First-principles data

| formula | space group | case | theory | remark | surface energy σ [J/m^2] |
|---|---|---|---|---|---|
| trigonal C1 Mg2 O1 Sr1 | P3m1 | (112̄0) slab, 3.7 Å thick | vdW-DF-cx | doubtful: it includes the strain energy of another functional's geometry | 1.17 |